{"formula": "Sr3Mn2ZrO9", "sg": "P-3m1, no. 164", "xc": "DFT-HSE06", "computed band gap [eV]": 3.13}
{"formula": "LaZr2Ag", "sg": "P4mm, no. 99", "xc": "DFT-r2SCAN", "La 5d electron count per atom (filled states)": 2.5, "DOS-weighted average of E − EF over occupied La 5d states [eV]": -1.23, "La 4f electron count per atom (filled states)": 0.1, "DOS-weighted average of E − EF over occupied La 4f states [eV]": -0.88, "Zr 4d electron count per atom (filled states)": 3.0, "DOS-weighted average of E − EF over occupied Zr 4d states [eV]": -1.40}
{"formula": "K2NaAsO4", "sg": "P21/m", "xc": "DFT-r2SCAN", "atomic volume [Å3/atom]": 16.3}
{"formula": "ScCu4Zn", "sg": "F-43m", "xc": "DFT-r2SCAN", "optical absorption per unit volume of a small spherical particle in water between 400 and 700 nm [μm²/μm³]": 17, "optical absorption per unit volume of a small spherical particle in water between 700 and 1350 nm [μm²/μm³]": 3.8}
{"formula": "Zr7O11N2", "sg": "P1, no. 1", "xc": "DFT-r2SCAN", "atomic volume [Å3/atom]": 11.8}
{"formula": "Rb4Y3SbS8", "sg": "R-3m, no. 166", "xc": "r²SCAN+rVV10 shifted to the HSE06 gap", "long-wavelength index of refraction": 2.34, "ion-clamped dielectric constant": 5.47, "refractive index n (λ = 589 nm)": 2.52, "Δn (long-wavelength limit)": 0.165, "birefringence Δn at 589 nm": 0.239, "reciprocal dispersive power": 8.9}
{"formula": "Pb2HgF6", "sg": "Immm", "xc": "DFT-r2SCAN", "E above hull [meV atom⁻¹]": 0.0, "E_coh [eV per atom]": 3.51, "crystallographic density Dx [g/cm3]": 8.30, "SOC-corrected formation energy [eV per atom]": -2.152}
{"formula": "NbAlB4", "sg": "Immm", "xc": "DFT-r2SCAN", "nearest-neighbour spacing d(B–B) [Å]": 1.71, "Al–B nearest-neighbor distance [Å]": 2.41, "Nb–B nearest-neighbor distance [Å]": 2.42}
{"formula": "platinum digermanide", "sg": "P2_1/c, no. 14", "xc": "DFT-r2SCAN", "optical absorption per unit volume of a small spherical particle in water between 400 and 700 nm [μm²/μm³]": 14, "optical absorption per unit volume of a small spherical particle in water between 700 and 1350 nm [μm²/μm³]": 5.8}
{"formula": "CaFe4Sn6", "sg": "I-42m, no. 121", "xc": "DFT-r2SCAN", "Ca 3d projected DOS at the Fermi level (states/eV per Ca atom)": 0.26, "Fe 3d projected DOS at the Fermi level (states/eV per Fe atom)": 0.74, "Sn 5s projected DOS at the Fermi level (states/eV per Sn atom)": 0.052, "Sn 5p projected DOS at the Fermi level (states/eV per Sn atom)": 0.30}
{"formula": "C10H14", "sg": "P2_1/c, no. 14", "xc": "r²SCAN+rVV10 shifted to the HSE06 gap", "long-wavelength index of refraction": 1.75, "ion-clamped dielectric constant": 3.06, "refractive index n (λ = 589 nm)": 1.80, "Δn (long-wavelength limit)": 0.358, "birefringence Δn at 589 nm": 0.410, "reciprocal dispersive power": 22}
{"formula": "Fe3RhPt12", "sg": "P4/mmm, no. 123", "xc": "DFT-r2SCAN", "magnetization [T]": 0.051, "spin polarization at EF [%]": -4}